Simulation summary

orthorhombic BaPbZr<sub>2</sub>O<sub>6</sub> (No. 25) / DFT-PBEsol / m<sub>e</sub>*: 0.68 mₑ
trigonal AlBNAs (No. 156), in the unit cell of AlBNP / rev-vdW-DF2 / electronic density of states near the Fermi level (within about 0.2 eV): 0.172 states/eV per atom